DFT results

According to r2SCAN+rVV10, KSrHgSb (F-43m, no. 216) has a shortest K–Sb distance of 3.48 angstrom and a shortest Sr–Hg distance of 3.48 angstrom.
According to r2SCAN+rVV10, La3PTe2 (Immm) has a shortest La–P distance of 2.96 angstrom and a shortest La–Te distance of 3.18 angstrom.
According to DFT (r2SCAN), Cs2Na(NH2)3 (P4_2/m, no. 84) has a shortest N–H distance of 1.02 angstrom, a shortest Na–N distance of 2.39 angstrom and a shortest Cs–N distance of 3.18 angstrom.
At the DFT (r2SCAN) level, Nb6Co16Si7 (Fm-3m, no. 225) shows a shortest Co–Si distance of 2.28 angstrom and a shortest Nb–Co distance of 2.72 angstrom.